Computed values

the gas-phase dissociative electron attachment e⁻ + HfF4 → HfF3 + F⁻ / r2SCAN-D4//ωB97X-D3(BJ) (remark: not checked against measurements) / thermochemical threshold energy at 0 K 3.62 eV
gas-phase dissociative electron attachment e⁻ + ScCl3(NCMe) → ScCl3⁻ + MeCN, NCMe: acetonitrile / r2SCAN-D4//ωB97X-D3(BJ) (remark: not checked against measurements) / thermochemical threshold energy at 0 K -0.45 eV
the gas-phase dissociative ionization e⁻ + CH3OO → OCH3⁺ (rearranged) + O + 2 e⁻, parent molecule: methylperoxyl radical / CCSD(T)//ωB97X-D3(BJ) (remark: not checked against measurements) / thermochemical threshold energy at 0 K 9.67 eV
gas-phase dissociative ionization e⁻ + GeH(OMe)2 → Ge(OMe)2⁺ (rearranged) + H + 2 e⁻ / PBE0-D3(BJ)//ωB97X-D3(BJ) (remark: not checked against measurements) / thermochemical threshold energy at 0 K 9.91 eV
gas-phase dissociative ionization e⁻ + SiH3(tBu) → SiH3 + tBu⁺ + 2 e⁻ / r2SCAN-D4//ωB97X-D3(BJ) (remark: not checked against measurements) / thermochemical threshold energy at 0 K 9.72 eV
gas-phase ion-pair formation e⁻ + CuCl(NMe3) → CuCl⁻ + NMe3⁺ + e⁻ / r2SCAN-D4//ωB97X-D3(BJ) (remark: not checked against measurements) / thermochemical threshold energy at 0 K 8.00 eV
Ir(CO)2⁺ + F + 2e⁻ channel in electron ionization of gaseous IrF(CO)2 / ωB97M-V//ωB97X-D3(BJ) (remark: not checked against measurements; a ground state's spin is unsure) / thermochemical threshold energy at 0 K 13.02 eV
gas-phase dissociative electron attachment e⁻ + RuMeF → RuMe⁻ + F / r2SCAN-D4//ωB97X-D3(BJ) (remark: not checked against measurements) / thermochemical threshold energy at 0 K 3.93 eV
gas-phase dissociative electron attachment e⁻ + HfCl(NMe2) → HfCl⁻ + NMe2 / B2GP-PLYP-D3(BJ)//ωB97X-D3(BJ) (remark: not checked against measurements; the spin-orbit correction may lower a closed shell slightly too much) / thermochemical threshold energy at 0 K 3.88 eV
gas-phase dissociative ionization e⁻ + Ge(NMe2)3 → Ge(NMe2)2 + NMe2⁺ + 2 e⁻ / B2GP-PLYP-D3(BJ)//ωB97X-D3(BJ) (remark: not checked against measurements; a ground state's spin is unsure; the ion is taken intact, though it has a lower isomer) / thermochemical threshold energy at 0 K 9.89 eV
gas-phase reaction e + TiCl(NH2) → Ti(NH2) + Cl⁺ + 2e / PBE0-D3(BJ)//ωB97X-D3(BJ) (remark: not checked against measurements) / thermochemical threshold energy at 0 K 17.97 eV
the gas-phase ion-pair formation e⁻ + Ti(SH)4 → Ti(SH)3⁺ + SH⁻ + e⁻ / PBE0-D3(BJ)//ωB97X-D3(BJ) (remark: not checked against measurements) / thermochemical threshold energy at 0 K 8.64 eV
electron-induced heterolytic cleavage ZnHBr → ZnBr⁺ + H⁻ in the gas phase / ωB97M-V//ωB97X-D3(BJ) (remark: not checked against measurements) / thermochemical threshold energy at 0 K 11.25 eV
the gas-phase dissociative ionization e⁻ + BHEt → BEt⁺ (rearranged) + H + 2 e⁻ / B2GP-PLYP-D3(BJ)//ωB97X-D3(BJ) (remark: not checked against measurements) / thermochemical threshold energy at 0 K 11.65 eV
gas-phase dissociative ionization e⁻ + V(O)Me2 → VMe2⁺ (rearranged) + O + 2 e⁻ / B2GP-PLYP-D3(BJ)//ωB97X-D3(BJ) (remark: not checked against measurements) / thermochemical threshold energy at 0 K 13.25 eV
the gas-phase dissociative ionization e⁻ + AuCl(CO) → Au(CO)⁺ + Cl + 2 e⁻ / CCSD(T)//ωB97X-D3(BJ) (remark: not checked against measurements) / thermochemical threshold energy at 0 K 12.14 eV
the gas-phase dissociative ionization e⁻ + SiF(OH)2 → Si(OH)2 + F⁺ + 2 e⁻ / r2SCAN-D4//ωB97X-D3(BJ) (remark: not checked against measurements) / thermochemical threshold energy at 0 K 22.34 eV
gas-phase dissociative ionization e⁻ + SnMeI2 → SnI2 + CH3⁺ + 2 e⁻ / B2GP-PLYP-D3(BJ)//ωB97X-D3(BJ) (remark: not checked against measurements) / thermochemical threshold energy at 0 K 10.77 eV
electron attachment to an isolated GeF2(NH2) molecule with dissociation into neutral GeF2 and the NH2⁻ anion / PBE0-D3(BJ)//ωB97X-D3(BJ) (remark: not checked against measurements) / thermochemical threshold energy at 0 K 0.87 eV
gas-phase dissociative electron attachment e⁻ + GeMeI → GeI⁻ + CH3 / ωB97M-V//ωB97X-D3(BJ) (remark: not checked against measurements) / thermochemical threshold energy at 0 K 1.17 eV
gas-phase ion-pair formation e⁻ + GaF3(NHMe2) → GaF3⁻ + HNMe2⁺ + e⁻ / B2GP-PLYP-D3(BJ)//ωB97X-D3(BJ) (remark: not checked against measurements) / thermochemical threshold energy at 0 K 8.25 eV
capture of a free electron by vapor-phase WOF4(AsH3) with dissociation to WOF4⁻ + AsH3 / PBE0-D3(BJ)//ωB97X-D3(BJ) (remark: not checked against measurements) / thermochemical threshold energy at 0 K -1.94 eV
capture of a free electron by vapor-phase ScH2(NH2) with dissociation to ScH2⁻ + NH2 / CCSD(T)//ωB97X-D3(BJ) (remark: not checked against measurements) / thermochemical threshold energy at 0 K 3.73 eV
gas-phase ion-pair formation e⁻ + BCl2(OiPr) → BCl2⁻ + OiPr⁺ (rearranged) + e⁻ / ωB97M-V//ωB97X-D3(BJ) (remark: not checked against measurements) / thermochemical threshold energy at 0 K 10.09 eV